Computed values

[PET-OMat-S (machine-learned potential)] tetragonal AuGa12PtSr2 in I4/mmm, No. 139, (100)-plane biaxial strain: +2%: V/N = 21.1 Å^3/atom